Simulation summary

r2SCAN predicts that diffusion of the Pt<sub>Ti</sub>-V<sub>Ti</sub> complex in hcp Ti (path: the lowest for long-range travel within one plane) (remark: a rival form or path lies close; the same calculation in PBEsol missed its lab check) has a volume of migration, defined as +∂E<sub>m</sub>/∂p of -0.1 Å^3, a strain derivative of the migration barrier for biaxial strain in the (001) plane (tensile positive) of -37 meV/%, a minimum strain derivative of the migration barrier over orientations, uniaxial stress along [100] (tensile strain positive) of -38 meV/% and a (∂E<sub>m</sub>/∂ε)_max over orientations, uniaxial stress along [100], tension positive of 41 meV/%.
HSE06 predicts that diffusion of the S<sub>O</sub>-V<sub>O</sub> complex in cubic Y<sub>2</sub>O<sub>3</sub> (path: the lowest for long-range travel, charge +2) (remark: a rival form or path lies close; not checked against measurements) has a volume of migration, defined as +∂E<sub>m</sub>/∂p of 3.0 Å^3, a lowest slope of migration energy vs. tensile biaxial strain in the (001) plane among hop orientations of -109 meV/%, a dE_m/dε for in-plane biaxial strain, (001) plane (ε > 0 in tension, max. over orientations) of 63 meV/%, a minimum strain derivative of the migration barrier over orientations, uniaxial stress along [110] (tensile strain positive) of -108 meV/% and a (∂E<sub>m</sub>/∂ε)_max over orientations, uniaxial stress along [110], tension positive of 106 meV/%.
HSE06 gives Pt<sub>i</sub> diffusion in wurtzite ZnO (path: the lowest for long-range travel within one plane, charge +1) (remark: a rival form or path lies close; not checked against measurements) a volume of migration, defined as +∂E<sub>m</sub>/∂p of -1.3 Å^3.
r2SCAN gives Ni<sub>i</sub> diffusion in α-CaF<sub>2</sub> (path: the lowest for long-range travel, charge +2) (remark: a rival form or path lies close; not checked against measurements) a volume of migration, defined as +∂E<sub>m</sub>/∂p of 12.5 Å^3.
HSE06 predicts that Pt<sub>i</sub> diffusion in m-ZrO<sub>2</sub> (path: the lowest for long-range travel along one line, charge +2) (remark: a rival form or path lies close; not checked against measurements) has a volume of migration, defined as +∂E<sub>m</sub>/∂p of 6.8 Å^3, a strain derivative of the migration barrier for biaxial strain in the (001) plane (tensile positive) of -25 meV/% and a slope of the hopping barrier versus tensile strain for uniaxial loading along [100] of 119 meV/%.
PBEsol predicts that diffusion of the Ge<sub>Sc</sub>-V<sub>Sc</sub> complex in cubic Sc<sub>2</sub>O<sub>3</sub> (path: the lowest for long-range travel, charge -2) (remark: a rival form or path lies close; not checked against measurements) has a volume of migration, defined as +∂E<sub>m</sub>/∂p of -2.0 Å^3, a lowest slope of migration energy vs. tensile biaxial strain in the (001) plane among hop orientations of -110 meV/%, a dE_m/dε for in-plane biaxial strain, (001) plane (ε > 0 in tension, max. over orientations) of 133 meV/%, a minimum strain derivative of the migration barrier over orientations, uniaxial stress along [110] (tensile strain positive) of -103 meV/% and a (∂E<sub>m</sub>/∂ε)_max over orientations, uniaxial stress along [110], tension positive of 92 meV/%.
PBEsol gives Ni migration by the interstitial mechanism in zinc-blende GaAs in F-43m (path: the lowest for long-range travel, charge 0) (remark: the same calculation in r2SCAN missed its lab check) a volume of migration, defined as +∂E<sub>m</sub>/∂p of -2.4 Å^3, a lowest slope of migration energy vs. tensile biaxial strain in the (001) plane among hop orientations of 11 meV/%, a dE_m/dε for in-plane biaxial strain, (001) plane (ε > 0 in tension, max. over orientations) of 13 meV/%, a minimum strain derivative of the migration barrier over orientations, uniaxial stress along [110] (tensile strain positive) of -7 meV/% and a (∂E<sub>m</sub>/∂ε)_max over orientations, uniaxial stress along [110], tension positive of 19 meV/%.
PBEsol predicts that Au<sub>i</sub> diffusion in MgO in Fm-3m (path: the lowest for long-range travel, charge -1) (remark: a rival form or path lies close; not checked against measurements) has a volume of migration, defined as +∂E<sub>m</sub>/∂p of 1.3 Å^3, a lowest slope of migration energy vs. tensile biaxial strain in the (001) plane among hop orientations of -294 meV/%, a dE_m/dε for in-plane biaxial strain, (001) plane (ε > 0 in tension, max. over orientations) of 143 meV/%, a minimum strain derivative of the migration barrier over orientations, uniaxial stress along [110] (tensile strain positive) of -174 meV/% and a (∂E<sub>m</sub>/∂ε)_max over orientations, uniaxial stress along [110], tension positive of 73 meV/%.